FeCuSbAsO6 in R3 by HSEsol → magnetization M 0.30 μB per atom
Fe4Rh5Zn in P4/mmm, (110) surface, 6.3 Å film by HSEsol → theoretical band gap 0.00 eV
La2Rh3AuSb4 in P-4m2, neutral Rh-on-Sb antisite (site 3 of 3), 30-atom cell by r²SCAN → average outward displacement of the defect's nearest neighbors -0.160 Å, largest host-atom relaxation distance 0.245 Å
Ba2Ag in P31m by mBEEF → density of states within about 0.4 eV of the Fermi energy 1.151 states/eV per atom
Nb3Au in P4/mmm, (110) slab, 4.8 Å film by r²SCAN → average nearest-neighbor distance ⟨d_NN⟩ 2.657 Å, film thickness (nucleus to nucleus) 2.452 Å, shortest interatomic distance d_min 2.598 Å
MgAuZn2 in I4/mmm, (100) slab, 10.1 Å film by HSE → WF 4.15 eV
La2IrAu3Al4 in C222, Ga-on-Au substitution (GaAu) (4-fold site), 1 in 9 by SOGGA → ΔE_sub 0.33 eV
diaspore-type HGaO2, (010) slab, 7.4 Å film by rev-vdW-DF2 → E_vac − E_VBM 6.85 eV
TaNbInC in P-6m2, (11-20) surface, 4.7 Å film by PET-OMat-S (machine-learned potential) → surface energy γ 2.16 J m-2
Ag2In3 in P4/mbm, (100) slab, 7.5 Å film by GGA-PBEsol → surface energy γ 0.59 J m-2
Pt6Cu3NiAl6 in I4mm by EAM (force field) (remark: doubtful: it relaxed to a cell whose proportions differ from the given one's by over 8%) → transverse acoustic velocity v_T in polycrystalline form 2.161 km s⁻¹, elastic-constant Debye temperature T_D 297.8 K
GaAl2N3 in I-4m2, neutral N vacancy (next to 2 Al and 2 Ga), 54-atom cell by r²SCAN → average outward displacement of the defect's nearest neighbors -0.039 Å, largest host-atom relaxation distance 0.098 Å
ordered PtS0.2Se1.6Te0.2 in P3m1, neutral antisite Se on the Pt sublattice (SePt) (site 1 of 5), 45-atom cell, from the pure elements by SCAN+rVV10 (remark: doubtful: it includes the strain energy of another functional's geometry) → formation energy 2.20 eV
CoPtZn2 in P4/mmm by GGA-PBEsol → density of states within about 0.4 eV of the Fermi energy 0.780 states/eV per atom, spin polarisation near the Fermi level -59.07 %, largest single-site spin moment (m_max) 0.960 Bohr magnetons
Y2Ir2O7 in Fd-3m, F-on-O substitution (FO) (next to 2 Ir), 1 in 28 by GGA-PBEsol → density of states within about 0.4 eV of the Fermi energy 0.416 states/eV per atom
V4InC2As in P-6m2, Cr-on-vanadium substitution (Cr_V) (site 2 of 2), 1 in 16 by HSE → density of states within about 0.4 eV of the Fermi energy 0.445 states/eV per atom